First-principles data

At the r2SCAN+rVV10 level, Mo(CO)6 adsorbed on a full inhibitor layer of (dimethylamino)dimethyl(octyl)silane (bound by SiMe2(nOct)(NMe2) → SiC12H28N* + ½ H2; 2.6 per nm²) on clean (110) facet of Mo (slab cell with a surface area of 1.54 nm²) (remark: not checked against measurements) shows a molecular adsorption energy (negative if bound) of -0.55 eV.

According to r2SCAN+rVV10, H2 adsorbed on TiN(111) with a full layer of O in the places of the next N, and H on one O in three, carrying the product of O-H* + MoF₆ → O-MoF₅* + HF (slab cell with a surface area of 0.93 nm²) (remark: not checked against measurements) has a molecular adsorption energy (negative if bound) of -0.11 eV.

At the rev-vdW-DF2//r2SCAN+rVV10 level, H2 adsorbed on a full inhibitor layer of trimethoxy(propyl)silane (bound by Si(nPr)(OMe)3 → SiC6H15O3* + ½ H2; 1.8 per nm²) on bare Pt(111) (1.67 nm² cell) (remark: r2SCAN+rVV10 missed its lab check on layers' densities and losses) shows a molecular adsorption energy (negative if bound) of -0.04 eV.

At the optB88-vdW//r2SCAN+rVV10 level, HfCl4 adsorbed on a full inhibitor layer of CF3COOH (bound by CF3COOH + OH* → C2O2F3* + H2O; 4.2 per nm²) on amorphous HfO2 with 6.7 OH per nm² (1.19 nm² cell) (remark: not checked against measurements; one patch of a glass that a learned potential made) shows a molecular adsorption energy (negative if bound) of -0.65 eV.

At the optB88-vdW//r2SCAN+rVV10 level, tricarbonyl(trimethylenemethane)ruthenium adsorbed on a full inhibitor layer of butanethiol (bound by BuSH → C4H9S* + H*; 2.5 per nm²) on pristine TiC(100) (slab cell with a surface area of 1.21 nm²) (remark: not checked against measurements) shows a molecular adsorption energy (negative if bound) of -0.80 eV.

According to optB88-vdW//r2SCAN+rVV10, MoCl5 adsorbed on a full inhibitor layer of aniline (bound by aniline → C6H6N* + ½ H2; 2.4 per nm²), less one molecule per cell, on clean (110) facet of Ta (slab cell with a surface area of 1.23 nm²) (remark: not checked against measurements) has a molecular adsorption energy (negative if bound) of -6.61 eV.

According to HSE06-D3(BJ)//r2SCAN+rVV10, MoCl5 adsorbed on a full inhibitor layer of 2,2,6,6-tetramethyl-3,5-heptanedione (enol) (bound by Hthd + OH* → C11H19O2* + H2O; 1.8 per nm²), less one molecule per cell, on amorphous Al2O3 with 7.2 OH per nm² (1.11 nm² cell) (remark: not checked against measurements; energies may be too low, as the slab itself rearranged; one patch of a glass that a learned potential made; the slab has a lower form) has a molecular adsorption energy (negative if bound) of -2.23 eV.

At the optB88-vdW//r2SCAN+rVV10 level, MoCl5 adsorbed on a full inhibitor layer of butylphosphonic acid (bound by BuPO3H2 → PC4H10O3* + ½ H2; 5.4 per nm²) on clean (0001) facet of Co (slab cell with a surface area of 1.47 nm²) (remark: not checked against measurements; the adsorbed precursor is ionized, so this holds only at about one per cell) shows a molecular adsorption energy (negative if bound) of -1.01 eV.

According to r2SCAN+rVV10, MoOF4 adsorbed on a full inhibitor layer of butanethiol (bound by BuSH → C4H9S* + ½ H2; 6.1 per nm²) on clean (110) facet of W (slab cell with a surface area of 1.48 nm²) (remark: not checked against measurements; the adsorbed precursor is ionized, so this holds only at about one per cell) has a molecular adsorption energy (negative if bound) of -1.28 eV.

According to rev-vdW-DF2//r2SCAN+rVV10, triethylaluminium adsorbed on a full inhibitor layer of aniline (bound by aniline → C6H6N* + ½ H2; 5.4 per nm²), less one molecule per cell, on bare Cu(111) (1.48 nm² cell) (remark: not checked against measurements) has a molecular adsorption energy (negative if bound) of -0.63 eV.

At the r2SCAN+rVV10 level, tetrakis(dimethylamido)zirconium adsorbed on a full inhibitor layer of butanethiol (bound by BuSH + OH* → C4H9S* + H2O; 3.0 per nm²), less one molecule per cell, on hydroxylated m-ZrO₂(1̄11) with 4.5 bridging OH/nm² (slab cell with a surface area of 1.33 nm²) (remark: not checked against measurements; it binds more strongly between the inhibitors) shows a molecular adsorption energy (negative if bound) of -1.59 eV.

According to rev-vdW-DF2//r2SCAN+rVV10, MoCl5 adsorbed on a full inhibitor layer of (dimethylamino)trimethylsilane (bound by SiMe3(NMe2) + H* → SiC3H9* + C2H7N; 2.5 per nm²), less one molecule per cell, on alpha-cristobalite SiO₂(101) with 4.9 surface hydroxyls per nm² present as single silanols (slab cell with a surface area of 1.63 nm²) (remark: not checked against measurements) has a molecular adsorption energy (negative if bound) of -0.69 eV.

According to optB88-vdW//r2SCAN+rVV10, bis(acetylacetonato)dicarbonylruthenium adsorbed on a full inhibitor layer of acetylacetone (enol) (bound by Hacac → C5H7O2* + ½ H2; 2.5 per nm²), less one molecule per cell, on clean (0001) facet of Ru (slab cell with a surface area of 1.57 nm²) (remark: not checked against measurements) has a molecular adsorption energy (negative if bound) of -1.43 eV.

At the ωB97M-V//r2SCAN+rVV10 level, tris(methylcyclopentadienyl)yttrium adsorbed on a-Si₃N₄ slab terminated by NH₂ (4.3 nm⁻²) and NH (4.3 nm⁻²) (slab cell with a surface area of 1.16 nm²) (remark: not checked against measurements; one patch of a glass that a learned potential made; the reference surface relaxed to a lower form; the slab has a lower form) shows a molecular adsorption energy (negative if bound) of -1.63 eV.

At the r2SCAN+rVV10 level, tricarbonyl(trimethylenemethane)ruthenium adsorbed on a full inhibitor layer of (dimethylamino)trimethylsilane (bound by SiMe3(NMe2) + H* → SiC3H9* + C2H7N; 3.3 per nm²) on Si₀.₅Ge₀.₅(100):OH,H with OH on Si and H on Ge in each dimer, alternating sides along the row (slab cell with a surface area of 1.22 nm²) (remark: not checked against measurements; one random arrangement of the alloy) shows a molecular adsorption energy (negative if bound) of -0.48 eV.

According to r2SCAN+rVV10, tetrakis(ethylmethylamido)hafnium adsorbed on 4H-SiC(0001), with one H on each top Si atom (1.56 nm² cell) (remark: not checked against measurements; on the hexagonally stacked one of this polytype's two terraces) has a molecular adsorption energy (negative if bound) of -0.65 eV.

According to optB88-vdW//r2SCAN+rVV10, tricarbonyl(2,3-dimethylbutadiene)ruthenium adsorbed on hexagonal-phase La₂O₃(0001) hydroxylated to 10.0 OH groups/nm² (slab cell with a surface area of 1.20 nm²) (remark: not checked against measurements; the slab has a lower form; the surface has many forms, and lower ones may exist) has a molecular adsorption energy (negative if bound) of -0.90 eV.

According to r2SCAN+rVV10, pentakis(dimethylamido)tantalum adsorbed on a full inhibitor layer of aniline (bound by aniline → C6H6N* + ½ H2; 3.9 per nm²) on bare cubic TaN(100), distorted (slab cell with a surface area of 1.54 nm²) (remark: not checked against measurements; its electronic state is in doubt; the ideal slab's distortion is peculiar to this cell) has a molecular adsorption energy (negative if bound) of -0.72 eV.

At the rev-vdW-DF2//r2SCAN+rVV10 level, Mo(CO)6 adsorbed on Si(110), with one H on each top Si atom (1.25 nm² cell) (remark: not checked against measurements) shows a molecular adsorption energy (negative if bound) of -0.30 eV.

At the r2SCAN+rVV10 level, MoO2Cl2 adsorbed on a full inhibitor layer of butylphosphonic acid (bound by BuPO3H2 → PC4H10O3* + H*; 2.8 per nm²), less one molecule per cell, on Co native oxide surface model: wurtzite CoO(0001), 5.7 OH/nm², all bridging (slab cell with a surface area of 1.40 nm²) (remark: not checked against measurements; includes a rearrangement of the surface) shows a molecular adsorption energy (negative if bound) of -2.20 eV.